DFT results

DFT-LDA gives HfSnS2Te2 (space group P3m1) a formation energy of -0.73 eV/atom. r2SCAN meta-GGA gives LiCo2Si (space group Fm-3m) (in the unit cell of LiRh2Si) a near-Fermi-level density of states (DOS, window half-width ≈ 0.2 eV) of 0.498 states/eV per atom, an average band velocity magnitude at E_F of 4.506 10⁵ m/s and a largest single-site spin moment (m_max) of 0.000 μ_B.